NiIr2W in I4/mmm by r2SCAN -> lowest optical phonon frequency at Γ (imaginary shown as negative) 128.2 cm⁻¹
In3AlSbAs3 in Pmm2 by r2SCAN -> calculated lowest direct bandgap 0.421 eV